Compound	Symmetry	System	Functional	Remark	Formation energy [eV atom⁻¹]	lab value
trigonal Pb₂SnSeTe₂	P3̄m1	-	DFT-PBE	-	-0.42	-
rhombohedral Zr₅Al₂C₃	R3̄m	-	DFT-PBEsol	-	-0.77	-
monoclinic NaMnGe₂O₆	C2/c	-	PBE+U	-	-2.11	-
Bi2SbSe3	P3m1	-	revTPSS	doubtful: it includes the strain energy of another functional's geometry	-0.28	-
rock salt CdTe	Fm3̄m	-	r2SCAN+D4	doubtful: it includes the strain energy of another functional's geometry	-0.39	CdTe (zincblende, F-43m): formation enthalpy -22.1 kcal/mol
cubic InSe	F4̄3m	-	RPBE+D3	-	-0.31	InSe (rhombohedral, R3m): formation enthalpy -118 kJ/mol (298 K)
V₂Se₂Te	-	two-dimensional (2D) nanosheet	DFT-PBEsol	-	-0.42	-
rhombohedral Nb₃V₃Fe₅Zn	R3m	-	DFT-PBE	-	-0.08	-
monoclinic Ga₃NPAs	Cm	-	MACE-MPA-0 (machine-learned potential)	-	-0.22	-
orthorhombic ordered SrZr₀.₅Ti₀.₅O₃	Amm2	-	SevenNet-l3i5+D3(BJ) (machine-learned potential)	-	-3.24	-
rhombohedral ordered Mg₀.₅Zn₀.₅O	R3m	-	PBE+D3(BJ)	-	-2.04	-
orthorhombic ZnPbPAs	I2₁2₁2₁	-	PBE+D3(BJ)	doubtful: it includes the strain energy of another functional's geometry	0.04	-
YSc2In2N5	R3m	-	PET-OMat-S (machine-learned potential)	-	-1.01	-
monoclinic MgPb₄S₃Se₂	Cm	-	DFT-PBE	-	-0.68	-
orthorhombic Hf₃GeO₈	Pmmm	-	DFT-PBE	-	-3.00	-
tetragonal ScFeBC	P4mm	-	DFT-PBEsol	-	-0.25	-
orthorhombic InAgO	Cmme	-	BLYP	doubtful: it relaxed to a cell whose proportions differ from the given one's by over 8%	-0.47	-
orthorhombic Ta₂TiC₃	Immm	-	LAK	doubtful: it includes the strain energy of another functional's geometry	-0.82	-
hexagonal LaCo₂B	P6₂22	-	DFT-PBE	-	-0.20	-
trigonal CaCd₂ZnO₄	P3m1	-	MACE-MPA-0 (machine-learned potential)	-	-1.67	-
Sn5Ge4Pb	R3m	-	r2SCAN+SOC	doubtful: it includes the strain energy of another functional's geometry	0.11	-
tetragonal Ce₂TiAlO₆	P4/mmm	-	DFT-PBE	doubtful: it includes the strain energy of another functional's geometry	-3.12	-
cubic Fe₅Pt₃	Im3̄m	-	DFT-PBEsol	-	-0.03	-
InAl5As6	P3m1	-	DFT-PBEsol	-	-0.37	-
ellisite (Tl₃AsS₃)	-	-	TPSS	-	-0.31	-
monoclinic BaZrSb₆	C2/m	-	DFT-PBE	-	-0.34	-
trigonal In₂GaAs₂Sb	P3m1	-	LAK	doubtful: it includes the strain energy of another functional's geometry	-0.33	-
rhombohedral ordered In₀.₅Ga₀.₅Se₀.₅Te₀.₅	R3m	-	PET-OMat-S (machine-learned potential)	doubtful: it includes the strain energy of another functional's geometry	-0.37	-
hexagonal Co₅Cu	P6̄m2	-	SevenNet-0 (machine-learned potential)	-	0.02	-
orthorhombic ordered Ge₀.₅Si₀.₅O₂	Cmmm	-	DFT-r2SCAN	-	-2.37	-
trigonal In₂Al₄NAs₅	P3m1	-	DFT-PBEsol	-	-0.30	-
ferroelectric orthorhombic ZrO₂	-	-	DFT (LDA)	doubtful: it includes the strain energy of another functional's geometry	-3.82	ZrO2 (monoclinic, P21/c): formation enthalpy -261.5 kcal/mol (298 K)